Calculated properties

compound & symmetry & case & functional & remark & smallest-magnitude principal value of the ⁴³Ca hyperfine tensor [MHz] & ⁴³Ca principal hyperfine constant A$_{2}$ (middle in magnitude) [MHz] & largest-magnitude principal value of the ⁴³Ca hyperfine tensor [MHz] \\
\hline
wurtzite AlN & - & Ca-for-Al substitution neighboring a Hf-for-Al substitution (Ca$_\text{Al}$–Hf$_\text{Al}$), charge -1, spin 1/2, about C1 symmetry, nucleus: Ca with 4 N at 2.19 to 2.24 Å, part of the defect, 3.11 Å from the atom with the most spin & HSE & the isotropic part lacks core polarization & 0.16 & 0.48 & -2.49 \\
monoclinic HfO$_{2}$ & P2$_{1}$/c & Ca-for-Hf substitution neighboring a N-for-O substitution (Ca$_\text{Hf}$–N$_\text{O}$), charge +2, spin 1/2, on the O site with 3 Hf at a mean 2.08 Å, about C1 symmetry, nucleus: Ca with 6 O at 2.11 to 2.32 Å and 1 N at 2.49 Å, part of the defect, 2.49 Å from the atom with the most spin & HSE & the isotropic part lacks core polarization & -0.85 & -1.13 & -1.94 \\